DFT results

We ran BLYP on Rb2LiRhF6 in Fm-3m, #225 (remark: doubtful: it includes the strain energy of another functional's geometry) and found that its ΔE_f is -2.58 eV atom⁻¹.